Computed values

crystal; space group; case; functional; remark; E_vac − E_CBM [eV]
barite (BaSO4); -; (001) surface, t_film = 10.7 Å; HSE12; -; 0.87
HgZn2Te3; I-4m2; (100) surface, 8.8 Å film; r2SCAN; -; 3.72
tetragonal GdZnAsO(100); P4/nmm; t_film = 5.9 Å; r2SCAN; -; 3.02
monoclinic CaBiBS4; C2/m; ultrathin sheet, 2 monolayers; rVV10; -; 4.22
3R-WS2; R3m; sheet, 3 layers; LDA; doubtful; 4.28
monoclinic Y2Se3(010); C2/c; t_film = 12.0 Å; WC; -; 3.60
hexagonal RbAlPH(11-20); P63mc; t_film = 7.9 Å; PBEsol; -; 1.94
monoclinic CuSn2GaO4(100); C2/m; t_film = 16.9 Å; mBEEF; -; 3.38